Simulation summary

Re-substituted InGaZnO4 (R3m, 11.1% of the Zn sublattice, 1.4×10²¹ cm⁻³), crystal with Ga and Zn in separate layers, neutral periodic doping, lattice not relaxed after doping (undoped r2SCAN), site symmetry 1, without SOC by TASK on r2SCAN geometries (remark: not checked against measurements; another form is close in energy, and other methods may prefer it) → Re-projected weight of the conduction-band edge 7.0 %, spin splitting at the bottom of the conduction band (E_minority − E_majority) -0.101 eV